Calculated properties

formula, space group, system, theory, remark, result
orthorhombic BaRu₂Ge₂, Fddd, Ga in dilute solid solution, r2SCAN, it replaces Ge; with a chemical potential of -1.17 eV for the replaced atom, solution energy relative to the elemental solute -0.48 eV
Ta, Im-3m, dilute Mn solute, r2SCAN, it replaces Ta, solution energy relative to the elemental solute 0.33 eV; solution enthalpy at the solid solubility limit 0.59 eV; volume change -7.4 Å³ per solute atom